Computed values

ZrNi4As2 in P42/mnm; r²SCAN; density ρ: 8.58 g cm⁻³; decomposition energy (negative if stable): -15 meV/atom; cohesive energy per atom: 4.86 eV per atom; N(E_F): 0.74 per eV per atom